DFT results

Formula & Symmetry & System & Functional & Remark & Result \\
\hline
TiNbGe & I4/mmm & - & r²SCAN & - & DOS within ~0.2 eV of E$_{F}$ 0.523 states/eV per atom \\
InGaAl3N5 & Cm, no. 8 & C_N defect (next to 2 Al, 1 Ga and 1 In), site fraction 1/15 & LDA & - & calculated largest E$_{g}$ near the Fermi energy 1.770 eV \\
CoPdNi$_{3}$ & Cm & - & r²SCAN & - & DOS within ~0.2 eV of E$_{F}$ 1.050 states/eV per atom; spin polarization around the Fermi energy -74.70 %; max. atomic spin moment m$_{s}$ 2.057 μB \\
Ti$_{4}$RuCoCu$_{2}$(1 1 0) & P4mm & film thickness 10.8 Å & PBEsol & - & vacuum work function 4.39 eV \\
SrCaAuAg & - & (110) film, about 8 Å thick, with Hg for the outermost Ag & PBEsol & - & DOS within ~0.2 eV of E$_{F}$ 0.838 states/eV per atom \\
TiNbMo$_{2}$Al$_{12}$ & I4/mmm & neutral N at an interstitial site, 32-atom supercell, elemental reference states & HSE06 & doubtful: it includes the strain energy of another functional's geometry & energy of formation 0.20 eV \\
Ti$_{4}$Al$_{7}$Ge & C2 & dopants far apart & PBEsol & - & DOS within ~0.4 eV of E$_{F}$ 0.500 states/eV per atom; defect pairing energy (negative when pairing is favourable) 0.084 eV \\
CoCu$_{3}$Al$_{6}$(11$\bar{2}$0) & P3m1 & film thickness 4.1 Å & r2SCAN+rVV10 & - & DOS within ~0.2 eV of E$_{F}$ 0.521 states/eV per atom \\
SrAu$_{2}$SnSe$_{4}$ & I222 & - & r²SCAN & without LO-TO splitting & highest phonon wavenumber at q = 0 (without LO–TO splitting) 233 cm^-1 \\
CaHfIr & P4/nmm & - & PET-OMat-S (machine-learned potential) & - & formation enthalpy -0.65 eV atom⁻¹ \\
Ti4C2SnPb & P2/m & - & BEEF-vdW & - & DOS within ~0.4 eV of E$_{F}$ 0.661 states/eV per atom; energy of mixing ΔE$_{mix}$ (reference states: Ti$_{2}$CSn and Ti$_{2}$CPb, both in space group R$\bar{3}$m) 3.990 meV atom⁻¹ \\
InGa2Te4 & I-42m & (101) surface, 10.9 Å film & r²SCAN & - & VBM depth below vacuum 5.01 eV \\